* hexagonal GaN, Mo(i), charge +1, spin 1/2, about C3v symmetry, nucleus: Ga with 4 N at 1.93 to 1.96 Å, 3.85 Å from the atom with the most spin, mean of 3 alike: HSE06 (remark: the isotropic part lacks core polarization) isotropic ⁶⁹Ga hyperfine coupling a 20.2 MHz, axial ⁶⁹Ga hyperfine coupling b (A∥ = a + 2b) 1.10 MHz
* ZB GaAs, V(Ga)–Se(As) pair, charge -1, spin 1/2, about Cs symmetry, nucleus: Ga with 4 As at 2.43 to 2.48 Å, 2.43 Å from the atom with the most spin, mean of 2 alike: HSE06 (remark: probably depends on the cell's size; rough, as it's sensitive to the k-mesh; the isotropic part lacks core polarization) isotropic ⁶⁹Ga hyperfine coupling a -34.9 MHz, axial ⁶⁹Ga hyperfine coupling b (A∥ = a + 2b) 2.20 MHz
* zinc-blende GaP, Si(Ga)–N(P) pair, charge 0, spin 1/2, about Cs symmetry, nucleus: Ga with 4 P at 2.35 to 2.42 Å, 4.08 Å from the atom with the most spin: HSE06 (remark: probably depends on the cell's size; rough, as it's sensitive to the k-mesh; the isotropic part lacks core polarization) isotropic ⁶⁹Ga hyperfine coupling a 82.3 MHz, axial ⁶⁹Ga hyperfine coupling b (A∥ = a + 2b) 2.78 MHz
* beta-Ga2O3, H(i)–Li(Ga) pair, charge 0, spin 1/2, on the Ga site with 4 O at a mean 1.84 Å, about C1 symmetry, nucleus: Ga with 6 O at 1.92 to 2.08 Å, 2.0 Å from the atom with the most spin: HSE06 (remark: the isotropic part lacks core polarization) isotropic ⁶⁹Ga hyperfine coupling a -56.8 MHz, axial ⁶⁹Ga hyperfine coupling b (A∥ = a + 2b) -0.38 MHz